Computed values

1. rutile SnO₂(110), hydroxylated (terminal OH: 4.7 nm⁻², bridging OH: 4.7 nm⁻²), (cyclopentadienyl)tris(dimethylamido)hafnium adsorbed, A = 1.29 nm² per cell: r²SCAN+rVV10 (remark: an electron probably moves on adsorption; sensitive to the slab's thickness) shortest nitrogen–hydrogen distance, from the molecule to the surface 2.04 Å, net molecular charge in the adsorbed state (Bader partitioning) 0.11 e